Calculated properties

According to LDA, a parallel-aligned WSe2 bilayer with the top layer shifted halfway from AbA BcB to AbA CaC stacking (planes listed from the bottom, A/B/C for anions, vertical displacement field given as D/ε0, positive values point upward, atomic coordinates frozen) (remark: not checked against measurements) has an energy relative to AbA BcB stacking at 2 V/nm of 17.89 meV per unit cell.